Computed values

At the GW (G₀W₀@r2SCAN) level, ordered In0.4Al0.6As0.4Sb0.6 (space group R3m, rhombohedral) ((0001) in-plane biaxial strain of -4.5%) shows a calculated band gap of 1.22 eV.